Simulation summary

Calculations on CuGa(SO$_4$)$_2$ (space group C2/m, no. 12) with r²SCAN yield an electron effective mass along the b axis of 0.45 m_e, a conduction-band effective mass at 2° from [101] of 0.48 m_e and a conduction-band effective mass at 7° from [10$\bar{1}$] of 0.85 m_e.
With r²SCAN, we obtain for ScCoSi$_2$ (scandium cobalt silicide) (space group Pnma, no. 62) (remark: metallic, and in good metals electrons carry most of the heat) a K/G of 1.45, a v$_l$ of 7.72 km s⁻¹, a S-wave velocity V$_S$ of 4.62 km s⁻¹, a v$_m$ of 5.12 km s⁻¹, a characteristic Debye temperature Θ of 635 K and a theoretical minimum κ$_L$ of 1.6 W/m·K.
Calculations on CsK$_4$Cu$_3$F$_{12}$ (cesium potassium copper fluoride) (space group Im$\bar{3}$, no. 204) with r²SCAN yield an average Bader volume per Cs atom of 37.1 Å3, an average Bader volume per K atom of 18.9 Å3, an average Bader volume per Cu atom of 12.3 Å3 and an average Bader volume per F atom of 16.9 Å3.
With r²SCAN, we obtain for the Ca-Au-In compound CaAuIn$_4$ (space group Cmcm, no. 63) an electronic density of states N(E$_F$) with SO coupling of 0.25 per eV per atom.
Calculations on the Sr-Rh-Pb compound Sr$_3$Rh$_4$Pb$_{13}$ (space group Pm$\bar{3}$n, no. 223) with r²SCAN yield a modulus of rigidity of 25.5 GPa, a Young's modulus of 67.2 GPa, a negative ratio of transverse to axial strain of 0.32, a mass per unit volume of 10.6 g/cc, a bulk modulus −V(∂P/∂V) of 61.8 GPa and a Ranganathan–Ostoja-Starzewski anisotropy index of 0.26.
Calculations on LaPdPtSb2 (space group P4/nmm) with r²SCAN yield a volume-normalized absorption cross section of a small nanosphere in water (400–700 nm) of 17 μm²/μm³ and a volume-normalized absorption cross section of a small nanosphere in water (700–1350 nm) of 7.6 μm²/μm³.
With r²SCAN, we obtain for the Ru-Pt compound RuPt$_7$ (space group Fm$\bar{3}$m, no. 225) an atomic volume of 15.2 A^3/atom.
Calculations on Ba2Sr6RhAu (space group Fm-3m) with r²SCAN yield a zz component of the Ba electric-field-gradient tensor in its principal axis system of 0.00 ×10²¹ V/m², a zz component of the Sr electric-field-gradient tensor in its principal axis system of -7.29 ×10²¹ V/m², a (V$_{xx}$ − V$_{yy}$)/V$_{zz}$ at the Sr site of 0.00, an absolute value of the nuclear quadrupole coupling constant of strontium of 53.8 MHz, a Sr NQR frequency ν$_{NQR}$ (highest line) of 8.97 MHz and a zz component of the Rh electric-field-gradient tensor in its principal axis system of 0.00 ×10²¹ V/m².